DFT results

According to r2SCANh, Ag3Sn2Si3P6 (space group I-43m) has a computed E_g (direct) of 0.71 eV, a density of 4.90 g/cm3 and a ΔE vs. competing phases of -45 meV per atom.
At the r²SCAN level, MgAl3SiP5 (space group P2_1) shows a computed E_g (direct) of 1.96 eV.
At the HSE level, Zn2Al2SnAs4Se (space group I-4m2) shows a computed E_g (direct) of 0.81 eV.
According to HSE, Ca3Mg2Cu2Sb4 (space group P-3m1) has a computed E_g (direct) of 1.61 eV.
At the r²SCAN level, Cs2NaP3O9 (space group R3) shows a computed E_g (direct) of 5.94 eV.
According to HSE, Bi2HfO4S (space group P21/c) has a computed E_g (direct) of 2.45 eV.
At the r²SCAN level, HgBe2Te3 (space group Imm2) shows a computed E_g (direct) of 1.69 eV and a computed fundamental gap including spin–orbit effects of 1.26 eV.
According to r²SCAN, Cs2ScP2O6ClF2 (space group P-3m1) has a computed E_g (direct) of 4.88 eV.